Simulation summary

Formula  Symmetry  Case  Theory  Remark  Result
CdIn$_{2}$SiO$_{6}$  R3  ordering with R3 symmetry, 62% of pairs unlike  SevenNet-0 (machine-learned potential)  -  polycrystalline shear modulus in the Voigt-Reuss-Hill approximation 66.06 GPa; modulus of elasticity (Hill average) 173.8 GPa; highest zone-center phonon frequency of the computed cell 698.3 cm^-1; energy relative to the R$\bar{3}$ ordering -0.367 meV per atom; polycrystalline Poisson's ratio ν (Hill average) 0.316; longitudinal sound speed in the polycrystalline material 6.083 km s⁻¹
CsIF$_{6}$  R$\bar{3}$  -  PET-MAD-S 1.6 (machine-learned potential)  -  polycrystalline shear modulus in the Voigt-Reuss-Hill approximation 8.61 GPa; modulus of elasticity (Hill average) 21.40 GPa; elastic stiffness constant C$_{11}$ 32.76 GPa; elastic stiffness constant C$_{12}$ 8.18 GPa; elastic stiffness constant C$_{13}$ 2.69 GPa; elastic stiffness constant C$_{33}$ 32.33 GPa
FeAu$_{2}$Ag$_{6}$  C2/m  -  MACE-MPA-0 (machine-learned potential)  -  polycrystalline shear modulus in the Voigt-Reuss-Hill approximation 25.37 GPa; modulus of elasticity (Hill average) 69.67 GPa; polycrystalline Poisson's ratio ν (Hill average) 0.373; longitudinal sound speed in the polycrystalline material 3.287 km s⁻¹; transverse wave speed c$_{T}$ in a polycrystalline solid 1.479 km s⁻¹; Debye temperature Θ$_{D}$ from the average sound velocity 191.4 K
Nb$_{7}$Ge  Pm$\bar{3}$  -  PET-OMat-S (machine-learned potential)  -  polycrystalline shear modulus in the Voigt-Reuss-Hill approximation 55.78 GPa; modulus of elasticity (Hill average) 150.2 GPa; elastic stiffness constant C$_{11}$ 265.3 GPa; elastic stiffness constant C$_{12}$ 111.6 GPa; elastic stiffness constant C$_{44}$ 44.91 GPa; polycrystalline Poisson's ratio ν (Hill average) 0.346
Hf$_{2}$RuGe  P2$_{1}$/m  -  SevenNet-0 (machine-learned potential)  -  polycrystalline shear modulus in the Voigt-Reuss-Hill approximation 26.50 GPa; modulus of elasticity (Hill average) 74.18 GPa; polycrystalline Poisson's ratio ν (Hill average) 0.400; longitudinal sound speed in the polycrystalline material 3.635 km s⁻¹; transverse wave speed c$_{T}$ in a polycrystalline solid 1.487 km s⁻¹; Debye temperature Θ$_{D}$ from the average sound velocity 189.9 K
Sr$_{2}$Mg$_{2}$SiGe  Ima2  -  PET-OMAD-S (machine-learned potential)  -  polycrystalline shear modulus in the Voigt-Reuss-Hill approximation 31.95 GPa; modulus of elasticity (Hill average) 76.18 GPa; highest zone-center phonon frequency of the computed cell 289.8 cm^-1; energy relative to the P4mm ordering -0.429 meV per atom; polycrystalline Poisson's ratio ν (Hill average) 0.192; longitudinal sound speed in the polycrystalline material 4.858 km s⁻¹
TaWCo$_{3}$Al$_{3}$  Pmm2  -  DFT (r2SCAN)  doubtful  polycrystalline shear modulus in the Voigt-Reuss-Hill approximation 78.58 GPa; modulus of elasticity (Hill average) 206.2 GPa; orbital moment of the most magnetic element 0.078 Bohr magnetons; polycrystalline Poisson's ratio ν (Hill average) 0.312; longitudinal sound speed in the polycrystalline material 5.505 km s⁻¹; transverse wave speed c$_{T}$ in a polycrystalline solid 2.878 km s⁻¹
ordered Al$_{0.5}$Ga$_{0.5}$N  P$\bar{3}$m1  -  SevenNet-l3i5 (machine-learned potential)  -  polycrystalline shear modulus in the Voigt-Reuss-Hill approximation 122.4 GPa; modulus of elasticity (Hill average) 314.4 GPa; elastic stiffness constant C$_{11}$ 471.5 GPa; elastic stiffness constant C$_{12}$ 149.5 GPa; elastic stiffness constant C$_{13}$ 103.2 GPa; elastic stiffness constant C$_{33}$ 532.6 GPa
Ba$_{4}$SbAsBr$_{2}$  I$\bar{4}$m2  fixed Sr$_{4}$SbAsBr$_{2}$ cell  DFT (r2SCAN)  -  polycrystalline shear modulus in the Voigt-Reuss-Hill approximation 18.92 GPa; modulus of elasticity (Hill average) 50.33 GPa; elastic stiffness constant C$_{11}$ 144.1 GPa; elastic stiffness constant C$_{12}$ 17.35 GPa; elastic stiffness constant C$_{13}$ 15.90 GPa
Ba$_{4}$SbBr$_{5}$  C2/m  -  SevenNet-l3i5 (machine-learned potential)  -  polycrystalline shear modulus in the Voigt-Reuss-Hill approximation 7.32 GPa; modulus of elasticity (Hill average) 18.94 GPa; polycrystalline Poisson's ratio ν (Hill average) 0.294; longitudinal sound speed in the polycrystalline material 2.459 km s⁻¹; transverse wave speed c$_{T}$ in a polycrystalline solid 1.327 km s⁻¹; Debye temperature Θ$_{D}$ from the average sound velocity 126.1 K
V$_{2}$Ni$_{5}$Pd$_{5}$  Pmmm  -  PET-OMat-S (machine-learned potential)  -  polycrystalline shear modulus in the Voigt-Reuss-Hill approximation 80.29 GPa; modulus of elasticity (Hill average) 209.8 GPa; polycrystalline Poisson's ratio ν (Hill average) 0.307; longitudinal sound speed in the polycrystalline material 5.407 km s⁻¹; transverse wave speed c$_{T}$ in a polycrystalline solid 2.855 km s⁻¹; Debye temperature Θ$_{D}$ from the average sound velocity 403.8 K
Nb$_{6}$Mo  C2/m  -  PET-OMat-S (machine-learned potential)  -  polycrystalline shear modulus in the Voigt-Reuss-Hill approximation 14.12 GPa; modulus of elasticity (Hill average) 41.29 GPa; polycrystalline Poisson's ratio ν (Hill average) 0.462; longitudinal sound speed in the polycrystalline material 4.787 km s⁻¹; transverse wave speed c$_{T}$ in a polycrystalline solid 1.277 km s⁻¹; Debye temperature Θ$_{D}$ from the average sound velocity 165.8 K